Within PET-OMat-S (machine-learned potential), a neutral Ir vacancy (next to 6 Ir, 4 Sc and 4 Ti) in Sc3TiIr4 [P4/mmm] (32-atom cell, from the pure elements) is found to have a formation energy of 2.10 eV. A Va_Sb^{0} center in chalcopyrite ZnGeSb2 (32-atom cell, from the pure elements) was studied in r2SCAN meta-GGA, where its formation energy equals 1.85 eV. A Sn_Al center (next to 4 As) in Al3BP2As2 [Pmm2, no. 25] (1 in 12) was studied in r2SCAN meta-GGA, where its calculated largest energy gap near the Fermi level equals 0.992 eV and its calculated ε(lowest unoccupied) − ε(highest occupied) equals 0.000 eV. Within r²SCAN+SOC, Zr2Sb [I4/mmm, no. 139] is found to have a density of electronic states g(E) within roughly 0.4 eV on either side of the Fermi level of 0.642 states/eV per atom.